Calculated properties

revTPSS run on GaScMgO4 (R3m), (11-20) surface plane, 4.9 Å thick film finished: CBM depth below vacuum = 2.32 eV
DFT-LDA run on SnGe4Si (P3m1), (11-20) surface plane, 8.3 Å thick hydrogen-passivated film finished: CBM depth below vacuum = 3.68 eV
rev-vdW-DF2 run on ordered Sc2Se0.5Te2.5 (Cm), freestanding sheet, 2-layer finished: CBM depth below vacuum = 5.09 eV
PBE+D3(BJ) run on ZnGeAs2 (R3m), (11-20) surface, 8.0 Å film finished: CBM depth below vacuum = 4.61 eV; vs expt.: ZnGeAs2 (chalcopyrite, I-42d): electron affinity = 4.2 eV
DFT (PBEsol) run on WS2, freestanding sheet, at an in-plane biaxial strain of +0.5% finished: CBM depth below vacuum = 3.89 eV
hybrid DFT (HSE06) run on WSSe, neutral Vac(W) in a sheet, calculated in a cell of 36 atoms (remark: doubtful) finished: CBM depth below vacuum = 4.67 eV
HSE03 run on α-cristobalite GeO2 (P4_12_12), (001) surface plane, 11.0 Å thick film finished: CBM depth below vacuum = 5.73 eV
PBE+D3 run on ordered GeAs0.5P0.5 (Cm), freestanding sheet, 2-layer (remark: doubtful) finished: CBM depth below vacuum = 3.79 eV